Simulation summary

amorphous InGaZnO4 cooled from the melt at 270 K/ps, Ga atom (with a share of the trapped electrons; neighbours O at 1.81, 1.84, 1.84 and 1.93 Å; nearest metal In at 3.00 Å; 2.29 Å from the defect) at an O vacancy (charge 0; the missing O was bonded to 1 In, 1 Ga and 2 Zn; nearest metals In at 1.6 Å, Zn at 1.8 Å, Ga at 2.3 Å, Zn at 2.8 Å and Ga at 3.4 Å)
functional: HSE06 ΔSCF on r²SCAN geometries
remark: not checked against measurements; a learned potential made the glass
ΔBE(Ga 2p) relative to the Ga mean in the defect-free film: -0.03 eV

beta-Ga2O3 (C2/m), complex formed by a F atom occupying an O lattice site and a C atom occupying an O lattice site, charge -1, on the O site with 4 Ga at 1.87 to 2.07 Å and the O site with 3 Ga at 1.84 to 1.94 Å, atom: Ga with 1 C at 1.93 Å, 4 O at 1.96 to 2.08 Å and 1 F at 2.36 Å, 1.9 Å from the defect
functional: r²SCAN ΔSCF
remark: such values missed their lab check, which had only other elements
gallium 2p core-electron binding energy minus its value at the same site in the defect-free lattice: -0.95 eV
ΔEB(Ga 2p) relative to the perfect-crystal Ga site average: -1.00 eV
initial-state term of ΔEB(Ga 2p) (defective minus perfect crystal, same site): -0.67 eV
final-state relaxation contribution to the Ga 2p BE shift from the perfect-lattice value at the same site: -0.28 eV